a free-standing (011) film of 7 cation layers cut from monoclinic (P21/c) Hf0.5Zr0.5O2, Hf and Zr in alternate planes, bare / one-shot HSE06 on r2SCAN+rVV10 orbitals and geometries (remark: not checked against measurements; the k-mesh can miss a band edge) / E_vac − E_CBM(bulk) at the surface with the higher vacuum level 2.01 eV / electron affinity from the bulk CBM at the surface with the lower vacuum level 1.61 eV
vacuum-separated ZrO2 (-111) slab containing 6 cation layers and constructed from the monoclinic structure (space group P21/c), p(2×1) cell, clean slab / one-shot HSE06 on r2SCAN+rVV10 orbitals and geometries (remark: not checked against measurements; the k-mesh can miss a band edge) / average bulk-based EA of the two surfaces 2.58 eV
self-supporting (110)-cut sheet of tetragonal anatase (I41/amd) TiO2 made up of 12 layers of cations, H2O coverage of 1 per 25 Å² on each side / HSE06 on r2SCAN+rVV10 geometries (remark: not checked against measurements; sensitive to the arrangement of H; the k-mesh can miss a band edge) / average bulk-based EA of the two surfaces 5.02 eV
freestanding (100)-oriented HfO2 thin film 8 cation layers thick, cut from the ferroelectric orthorhombic Pca2_1 phase, polar along c, each face carrying 2 × 2 F in place of 2 O per 25 Å² / one-shot HSE06 on r2SCAN+rVV10 orbitals and geometries (remark: not checked against measurements; the k-mesh can miss a band edge) / average bulk-based EA of the two surfaces 3.98 eV
free-standing (0001) film of 5 cation layers cut from layered hexagonal (P63/mmc) AlN, Miller indices referred to a 3.3 × 3.3 × 4.1 Å cell, clean surface / one-shot HSE06 on r2SCAN+rVV10 orbitals and geometries (remark: not checked against measurements; the k-mesh can miss a band edge) / average bulk-based EA of the two surfaces 0.83 eV